First-principles data

[r²SCAN+rVV10 on rescaled rev-vdW-DF2 geometries] single In dopant replacing a host atom 2.4 Å under the Al(111) surface (remark: the same calculation in rev-vdW-DF2 missed its lab check on pure metals): substitution energy (In taken from gaseous InH3 minus 3/2 H2, Al returned to solid Al) = -1.26 eV, segregation energy (from the like site 4.7 Å deep, negative if this site is favored) = -0.04 eV